InAg3Se2 (Pmmm) by DFT (LDA) -> calculated band gap 0.00 eV